Q: What does GGA-PBE give for a Se_P^× center in a sheet of Ge1 Mn1 P2 Se6 (30-atom simulation cell, with respect to the elemental phases) (remark: doubtful: it includes the strain energy of another functional's geometry)?
A: The formation enthalpy is 1.75 eV.

Task: estimate the PBE+D3(BJ) result for a V_Te^× center in Bi2 Se1 Te2 (R-3m, rhombohedral) (35-atom simulation cell, with respect to the elemental phases).
Answer: formation enthalpy 1.60 eV

Q: What does GGA-PBE give for a V_In^× center (next to 1 P and 3 Sb) in Al1 In2 P1 Sb2 (P3m1, trigonal) (24-atom simulation cell, with respect to the elemental phases) (remark: doubtful: it includes the strain energy of another functional's geometry)?
A: The formation enthalpy is 0.98 eV.

Q: What does GGA-PBEsol give for a neutral N vacancy (site 1 of 2) in beta-Si3N4 (P63/m) (28-atom cell, N-rich) (remark: doubtful)?
A: The formation enthalpy is 5.84 eV.

Task: estimate the r²SCAN result for a V_O^× center (next to 1 O, 2 Si and 1 Sn) in O8 Si3 Sn1 (Cmmm, orthorhombic) (24-atom simulation cell, with respect to the elemental phases).
Answer: formation enthalpy 4.25 eV

Q: What does PET-MAD-S 1.6 (machine-learned potential) give for a V_Si^× center (site 3 of 5) in Co3 Ni2 Si10 (C2/m, monoclinic) (45-atom simulation cell, with respect to the elemental phases)?
A: The formation enthalpy is 1.21 eV.

Task: estimate the GGA-PBE result for a Cu_i^× center in zinc-blende hafnium monocarbide (32-atom supercell, Hf-rich conditions) (remark: doubtful: it includes the strain energy of another functional's geometry).
Answer: formation enthalpy -0.45 eV

Q: What does MACE-MPA-0 (machine-learned potential) give for a V_O^× center in Cd3 O4 Zn1 (P-43m, cubic) (32-atom simulation cell, with respect to the elemental phases)?
A: The formation enthalpy is 2.72 eV.

Q: What does GGA-PBEsol give for a V_Pb^× center in Ca1 Ni4 Pb1 Si2 (P-6m2, hexagonal) (32-atom simulation cell, with respect to the elemental phases)?
A: The formation enthalpy is 1.89 eV.

Q: What does PET-OMat-S (machine-learned potential) give for a neutral Y vacancy in Y2Zr2O7 (Fd-3m) (44-atom cell, from the pure elements)?
A: The formation enthalpy is 13.17 eV.

Q: What does PET-OMat-S (machine-learned potential) give for a V_Se^× center (site 2 of 6) in Ge1 S1 Se3 Sn1 (Pm, monoclinic) (24-atom simulation cell, with respect to the elemental phases) (remark: doubtful: it includes the strain energy of another functional's geometry)?
A: The formation enthalpy is 0.95 eV.

Q: What does GGA-PBE give for a V_Si^× center (site 3 of 4) in C5 Si4 Sn1 (P3m1, trigonal) (30-atom simulation cell, with respect to the elemental phases) (remark: doubtful: it includes the strain energy of another functional's geometry)?
A: The formation enthalpy is 7.04 eV.

Q: What does GGA-PBEsol give for a neutral H interstitial in NbC (F-43m) (32-atom cell, C-rich)?
A: The formation enthalpy is -0.23 eV.

Task: estimate the GGA-PBE result for a V_Cu^× center in cuprite (dicopper oxide) (24-atom supercell, O-rich conditions) (remark: doubtful: it includes the strain energy of another functional's geometry).
Answer: formation enthalpy -0.51 eV

Q: What does MACE-MPA-0 (machine-learned potential) give for a Sb_Ga^× center (next to 1 As and 3 Sb) in As1 Ga2 Sb1 (P3m1, trigonal) (36-atom simulation cell, with respect to the elemental phases)?
A: The formation enthalpy is 1.22 eV.

Q: What does DFT-LDA give for a V_Ge^× center (site 2 of 3) in Ge3 N8 Si3 (Pm, monoclinic) (28-atom simulation cell, with respect to the elemental phases) (remark: doubtful: it includes the strain energy of another functional's geometry)?
A: The formation enthalpy is 9.78 eV.

Q: What does r²SCAN give for a V_O^× center (next to 1 Sn and 3 Zn) in a sheet of O3 Sn2 Zn1 (36-atom simulation cell, with respect to the elemental phases) (remark: doubtful: it relaxed to a cell whose proportions differ from the given one's by over 8%)?
A: The formation enthalpy is 3.91 eV.

Task: estimate the PET-OMat-S+D3(BJ) (machine-learned potential) result for a V_Se^× center in Cd3 Se1 Te2 (P3m1, trigonal) (24-atom simulation cell, with respect to the elemental phases).
Answer: formation enthalpy 2.56 eV

Task: estimate the r²SCAN result for a Ti_i^× center in Hf1 Nb1 O8 Ti2 (P1, triclinic) (36-atom simulation cell, with respect to the elemental phases) (remark: doubtful: it includes the strain energy of another functional's geometry).
Answer: formation enthalpy 0.40 eV

Task: estimate the PET-OMAD-S (machine-learned potential) result for a V_Se^× center (site 5 of 5) in Nb2 Se5 Te3 W2 (P3m1, trigonal) (36-atom simulation cell, with respect to the elemental phases) (remark: doubtful: it includes the strain energy of another functional's geometry).
Answer: formation enthalpy 2.90 eV

Q: What does PET-MAD-S 1.6 (machine-learned potential) give for a V_Ag^× center in Ag1 Al6 (C2/m, monoclinic) (28-atom supercell, Al-rich conditions)?
A: The formation enthalpy is 0.73 eV.

Task: estimate the MACE-MPA-0 (machine-learned potential) result for a V_O^× center (site 3 of 5) in Ge1 O5 Sr1 Ti1 (P21/c, monoclinic) (32-atom simulation cell, with respect to the elemental phases).
Answer: formation enthalpy 3.84 eV

Q: What does GGA-PBEsol give for a neutral Se vacancy in zinc-blende ZnSe (F-43m) (32-atom cell, Se-rich)?
A: The formation enthalpy is 3.72 eV.

Q: What does GGA-PBE give for a neutral Mo vacancy (next to 6 Se) in a sheet of WMo2S2Se4 (27-atom cell, from the pure elements)?
A: The formation enthalpy is 5.73 eV.